Simulation summary

* In2Al2NP3 (Pmm2, orthorhombic), under uniaxial strain of +3% in the [010] direction: PET-OMAD-S (machine-learned potential) min. optical phonon freq. at Γ (imag. as negative) 66.91 1/cm
* Mg4Pd3In (P4/mmm), on the lattice of Mg4Ag3In: r2SCAN average nearest-neighbour interatomic distance 2.867 Å, average distance from the Pd site to its first coordination shell 2.981 Å